Computed values

hexagonal Zr₂N₂S(0001) on a cubic Cu₂O(111) substrate by r2SCAN+rVV10 => work of separation 1.37 J/m², shortest distance across 1.94 Å, interface dipole -0.21 eV
TaIr₃ on top of InAlAs₂(110) by r²SCAN => interface energy 1.08 J/m²
amorphous Sc2O3 on Si(001) by r2SCAN with dielectric-dependent hybrid r2SCAN band edges (remark: a learned potential made the glass; this method failed its lab check) => hole barrier 3.26 eV, photoemission threshold 2.77 eV
I4/mmm Pt2Si(101) on Pm-3m NdZn(110) by r2SCAN+rVV10 => work of separation 3.09 J/m², shortest distance across 2.54 Å, contact potential 1.88 eV
nitrogen in gold at 650 K by r²SCAN => free energy of segregation to grain boundaries -0.433 eV, segregation energy at the deepest site -0.647 eV, volume added per dissolved atom 14.574 Å³
Al-terminated Ti₂AlC(0001)–TiAl(101) interface by r2SCAN+rVV10 => work of separation 3.05 J/m², work of adhesion (at most twice the metal's surface energy) 3.05 J/m², contact angle 61 degrees, spacing 2.35 Å
hexagonal Co(0001) on a hexagonal La(0001) substrate by r2SCAN+rVV10 => work of separation 3.04 J/m², shortest distance across 2.59 Å, contact potential 1.71 eV
film of cubic SrN₂O₆(110) on tetragonal InGaSb₂(100) [zincblende (110)] by r2SCAN+rVV10 with HSE06 band edges => valence offset (film less substrate) -4.88 eV, conduction offset (film less substrate) 0.79 eV